DFT results

HfCuGe2 in P4/nmm, (100) surface, 3.8 Å film; DFT (r2SCAN); surface energy 1.43 J m⁻²
W3MoCr2 in P4/mmm, (110) surface, 6.5 Å film; PET-OMat-S (machine-learned potential); surface energy 3.10 J m⁻²
tetragonal AlGa$_2$AgLa in I-4m2, no. 119, (100) surface, 6.4 Å film; SevenNet-0 (machine-learned potential); surface energy 0.89 J m⁻²
orthorhombic InKS in Cmcm, no. 63, (001) surface, 15.0 Å film; PET-OMAD-S (machine-learned potential); surface energy 0.25 J m⁻²
AgBO2 in C2/c, (001) surface, 5.7 Å film; MACE-MPA-0 (machine-learned potential); surface energy 0.49 J m⁻²
orthorhombic AlCuCa in Pnma, no. 62, (100) surface, 7.0 Å film; WC (remark: doubtful: it includes the strain energy of another functional's geometry); surface energy 1.23 J m⁻²
rhombohedral AgYOSe in R-3m, no. 166, (11-20) surface, 5.9 Å film; DFT (PBEsol) (remark: doubtful: the cells may differ in a second way, such as a distortion that only some of them made, so their differences needn't come from the stated change); surface energy 0.70 J m⁻²
monoclinic CoMg$_4$ in C2/c, no. 15, (001) surface, 3.9 Å film; DFT (r2SCAN) (remark: doubtful: it includes the strain energy of another functional's geometry); surface energy 0.94 J m⁻²
fcc Pd, (311) surface, 5.8 Å film; DFT (PBEsol); surface energy 1.99 J m⁻² [experiment: Pd (fcc, Fm-3m): mean surface energy = 2.1 J/m²]
orthorhombic Pt$_2$RhB in Pmmn, no. 59, (100) surface, 4.2 Å film; DFT (PBEsol); surface energy 2.49 J m⁻²
monoclinic Y$_4$N$_2$Te$_3$ in C2/m, no. 12, (010) surface, 6.1 Å film; DFT (PBEsol); surface energy 0.99 J m⁻²
HfPtNiZn in I-4m2, (100) surface, 5.9 Å film; DFT (r2SCAN); surface energy 1.97 J m⁻²
tetragonal SnAlS$_2$ in I4/mcm, no. 140, (100) surface, 11.7 Å film; DFT (r2SCAN); surface energy 0.11 J m⁻²
monoclinic RuSbAs in P2$_1$/c, no. 14, (010) surface, 12.8 Å film; hybrid DFT (HSE06) (remark: doubtful: it includes the strain energy of another functional's geometry); surface energy 1.34 J m⁻²
Tl2SeI4 in I4/mmm, (101) surface, 5.9 Å film; DFT (r2SCAN); surface energy 0.07 J m⁻²
orthorhombic In$_6$YLa$_5$ in Immm, no. 71, (010) surface, 7.7 Å film; DFT (PBEsol); surface energy 1.10 J m⁻²
triclinic Mo$_6$Nb$_2$Ti in P-1, no. 2, (010) surface, 13.3 Å film; DFT-LDA (remark: doubtful: it includes the strain energy of another functional's geometry); surface energy 3.10 J m⁻²
Li2PtO3 in C2/m, (010) surface, 4.5 Å film; r2SCAN+rVV10; surface energy 3.21 J m⁻²
monoclinic In$_2$AuPd$_8$ in C2/m, no. 12, (001) surface, 18.1 Å film; DFT (r2SCAN); surface energy 1.49 J m⁻²
monoclinic In$_4$AsSb$_3$ in C2/m, no. 12, (010) surface, 6.2 Å film; PET-OMat-S (machine-learned potential); surface energy 0.36 J m⁻²
Ti2W in P21/m, (010) surface, 4.5 Å film; DFT (PBEsol); surface energy 2.31 J m⁻²
TiRu6Al5 in Cmmm, (010) surface, 19.0 Å film; HISS (remark: doubtful: it includes the strain energy of another functional's geometry); surface energy 2.51 J m⁻²
monoclinic PtSc$_6$Se$_5$ in C2/m, no. 12, (010) surface, 5.7 Å film; DFT (r2SCAN); surface energy 0.90 J m⁻²
hexagonal SnPd$_6$Sb$_2$ in P-62m, no. 189, (10-10) surface, 12.9 Å film; MS-PBEl (remark: doubtful: it includes the strain energy of another functional's geometry); surface energy 1.05 J m⁻²